| compound | case | theory | remark | breaking Ni-N bond distance at the TS [Å] | net adsorbate charge at the transition state from Bader analysis [e] | ZPE correction to E<sub>a</sub>,fwd [eV] |
|---|---|---|---|---|---|---|
| reaction Ni(Me-amd)* → Ni* + Me-amd* on Si-terminated NiSi2(111) precovered with 5.2 CH3 per nm² | 1.15 nm² cell, Me-amd: N,N'-dimethylacetamidinate | rev-vdW-DF2 | the barrier may be too high, as the path starts above the reactants' lowest state; the saddle has no imaginary mode on a rigid slab | 2.38 | -1.03 | -0.05 |